Simulation summary

isolated neutral Cd–Bi diatomic system, lowest electronic state found, relative to the separated-atom limit; scalar-relativistic LDA (remark: not checked against measurements); interatomic potential at 0.9 Å 538.4 eV; interatomic potential at 1 Å 343.3 eV; interatomic potential at 1.1 Å 221.0 eV
isolated neutral H–Cl diatomic system, lowest electronic state found, relative to the separated-atom limit; scalar-relativistic PBE0 (remark: not checked against measurements); interatomic potential at 0.25 Å 285.5 eV; interatomic potential at 0.3 Å 202.4 eV; interatomic potential at 0.35 Å 148.0 eV; interatomic potential at 0.4 Å 109.5 eV; interatomic potential at 0.45 Å 81.01 eV; interatomic potential at 0.5 Å 59.64 eV
isolated neutral Si–Ba diatomic system, lowest electronic state found, relative to the separated-atom limit; scalar-relativistic ωB97M-V (remark: not checked against measurements); interatomic potential at 2 Å 1.856 eV; interatomic potential at 2.2 Å 0.070 eV; interatomic potential at 2.4 Å -0.610 eV
isolated neutral La–Hg diatomic system, lowest electronic state found, relative to the separated-atom limit; scalar-relativistic MP2 (remark: not checked against measurements); interatomic potential at 0.45 Å 6594.1 eV; interatomic potential at 0.5 Å 4782.3 eV; interatomic potential at 0.6 Å 2647.6 eV; interatomic potential at 0.7 Å 1529.7 eV; interatomic potential at 0.8 Å 928.8 eV; interatomic potential at 0.9 Å 577.7 eV
isolated neutral Mg–Re diatomic system, lowest electronic state found, relative to the separated-atom limit; scalar-relativistic Hartree-Fock (remark: not checked against measurements; lacks spin-orbit coupling, which matters here); interatomic potential at 0.9 Å 171.9 eV; interatomic potential at 1 Å 113.7 eV; interatomic potential at 1.1 Å 76.03 eV; interatomic potential at 1.2 Å 50.83 eV; interatomic potential at 1.3 Å 34.63 eV; interatomic potential at 1.4 Å 24.39 eV
isolated neutral Na–Sc diatomic system, lowest electronic state found, relative to the separated-atom limit; scalar-relativistic CCSD(T) (remark: not checked against measurements); interatomic potential at 0.9 Å 87.16 eV; interatomic potential at 1 Å 60.94 eV; interatomic potential at 1.1 Å 42.06 eV; interatomic potential at 1.2 Å 28.85 eV; interatomic potential at 1.3 Å 19.95 eV; interatomic potential at 1.4 Å 13.73 eV
isolated neutral Na–Y diatomic system, lowest electronic state found, relative to the separated-atom limit; scalar-relativistic Hartree-Fock (remark: not checked against measurements); interatomic potential at 3 Å 0.344 eV
isolated neutral S–Cl diatomic system, lowest electronic state found, relative to the separated-atom limit; scalar-relativistic MP2 (remark: not checked against measurements); interatomic potential at 1.6 Å -0.099 eV; interatomic potential at 1.8 Å -2.481 eV
isolated neutral O–Pt diatomic system, lowest electronic state found, relative to the separated-atom limit; scalar-relativistic PBE0 (remark: not checked against measurements; lacks spin-orbit coupling, which matters here); interatomic potential at 1.4 Å 0.032 eV; interatomic potential at 1.5 Å -2.585 eV
isolated neutral W–Pt diatomic system, lowest electronic state found, relative to the separated-atom limit; scalar-relativistic Hartree-Fock (remark: not checked against measurements; lacks spin-orbit coupling, which matters here); interatomic potential at 1.1 Å 184.0 eV; interatomic potential at 1.2 Å 113.9 eV; interatomic potential at 1.3 Å 70.83 eV; interatomic potential at 1.4 Å 44.30 eV; interatomic potential at 1.5 Å 27.90 eV; interatomic potential at 1.6 Å 17.54 eV
isolated neutral Sc–Te diatomic system, lowest electronic state found, relative to the separated-atom limit; scalar-relativistic Hartree-Fock (remark: not checked against measurements); interatomic potential at 2 Å 2.739 eV; interatomic potential at 2.2 Å -0.020 eV
isolated neutral Co–Y diatomic system, lowest electronic state found, relative to the separated-atom limit; scalar-relativistic Hartree-Fock (remark: not checked against measurements); interatomic potential at 0.6 Å 955.6 eV; interatomic potential at 0.7 Å 537.1 eV; interatomic potential at 0.8 Å 298.6 eV; interatomic potential at 0.9 Å 172.9 eV; interatomic potential at 1 Å 104.1 eV; interatomic potential at 1.1 Å 64.56 eV
isolated neutral C–Sn diatomic system, lowest electronic state found, relative to the separated-atom limit; scalar-relativistic MP2 (remark: not checked against measurements); interatomic potential at 0.15 Å 9863.5 eV; interatomic potential at 0.2 Å 5779.2 eV; interatomic potential at 0.25 Å 3609.3 eV; interatomic potential at 0.3 Å 2365.7 eV; interatomic potential at 0.35 Å 1627.6 eV; interatomic potential at 0.4 Å 1168.6 eV
an isolated pair of neutral Mg and Cl atoms, lowest electronic state found, relative to the separate atoms; scalar-relativistic ωB97M-V (remark: not checked against measurements); interatomic potential at 1.5 Å 5.561 eV; interatomic potential at 1.6 Å 2.208 eV; interatomic potential at 1.8 Å -1.446 eV; interatomic potential at 2 Å -2.834 eV
isolated neutral Mn–Pt diatomic system, lowest electronic state found, relative to the separated-atom limit; scalar-relativistic Hartree-Fock (remark: not checked against measurements); interatomic potential at 0.7 Å 731.4 eV; interatomic potential at 0.8 Å 417.2 eV; interatomic potential at 0.9 Å 247.8 eV
isolated neutral Be–Te diatomic system, lowest electronic state found, relative to the separated-atom limit; scalar-relativistic PBE0 (remark: not checked against measurements); interatomic potential at 0.9 Å 67.54 eV; interatomic potential at 1 Å 44.75 eV; interatomic potential at 1.1 Å 30.01 eV; interatomic potential at 1.2 Å 19.86 eV; interatomic potential at 1.3 Å 12.62 eV; interatomic potential at 1.4 Å 7.404 eV